Simulation summary

r2SCAN predicts that Au4Cu [I4/mmm] has a phonon-limited basal-plane resistivity at 300 K of 3.105 μΩ cm, a phonon-limited resistivity along the c axis at 300 K of 3.656 μΩ cm, an electron-phonon coupling constant λ of 0.219 and an electron mean free path (EMFP) at 300 K of 27.73 nm. PBEsol gives InPd5 [R32] (on the lattice of Ag5In) a phonon-limited basal-plane resistivity at 300 K of 12.31 μΩ cm, a phonon-limited resistivity along the c axis at 300 K of 24.22 μΩ cm, an electron-phonon coupling constant λ of 0.207 and an electron mean free path (EMFP) at 300 K of 9.620 nm. PBEsol gives Nb3C2 [R3m] (on the lattice of Zr3C2) a phonon-limited basal-plane resistivity at 300 K of 44.24 μΩ cm, a phonon-limited resistivity along the c axis at 300 K of 71.05 μΩ cm, an electron-phonon coupling constant λ of 0.784 and an electron mean free path (EMFP) at 300 K of 2.914 nm. PBEsol gives In3SbTe2 [P-3m1] a phonon-limited basal-plane resistivity at 300 K of 15.21 μΩ cm, a phonon-limited resistivity along the c axis at 300 K of 14.81 μΩ cm, an electron-phonon coupling constant λ of 0.370 and an electron mean free path (EMFP) at 300 K of 12.25 nm.